Within r2SCAN+rVV10, a shorted FeCAP made of (001)-oriented Pca21 Hf$_{0.5}$Zr$_{0.5}$O$_{2}$ and Mo(110) electrodes (8 cation planes thick, ordered alloy, bcc Mo strained to fit the film, abrupt single-domain model, polarization counted from cubic fluorite, with 1/2 O removed and 1/2 F added for each outermost cation at its top interface, polarized toward the top interface, at the interface that the polarization points away from) (remark: not checked against measurements) is found to have a surface density of contacts between the film's Zr and the electrode's Mo of 13.9 per nm², a minimum Zr(film)–Mo(electrode) interatomic distance d$_{min}$ of 2.94 angstrom and an average Zr(film)–Mo(electrode) contact distance of 3.41 angstrom.
(111)-oriented polar orthorhombic ZrO$_{2}$ (space group Pca2_1) between short-circuited nitrogen-terminated MoN(0001) electrodes (6 cation planes thick, NiAs-type MoN strained to fit the film, abrupt single-domain model, polarization counted from cubic fluorite, at the interface that the polarization points away from) was studied in r2SCAN+rVV10 (remark: not checked against measurements; an electrode reconstructed; the film became distorted at an interface), where its surface density of contacts between the film's Zr and the electrode's Mo equals 6.6 per nm², its minimum Zr(film)–Mo(electrode) interatomic distance d$_{min}$ equals 3.62 angstrom and its average Zr(film)–Mo(electrode) contact distance equals 3.78 angstrom.
(111)-oriented polar orthorhombic Hf$_{0.5}$Zr$_{0.5}$O$_{2}$ (space group Pca2_1) between short-circuited nitrogen-terminated MoN(0001) electrodes (6 cation planes thick, ordered alloy, NiAs-type MoN strained to fit the film, abrupt single-domain model, polarization counted from cubic fluorite, at the interface that the polarization points away from) was studied in r2SCAN+rVV10 (remark: not checked against measurements; the electrode is strained by up to 5.4%; an electrode reconstructed), where its surface density of contacts between the film's Zr and the electrode's Mo equals 4.4 per nm², its minimum Zr(film)–Mo(electrode) interatomic distance d$_{min}$ equals 3.86 angstrom and its average Zr(film)–Mo(electrode) contact distance equals 3.86 angstrom.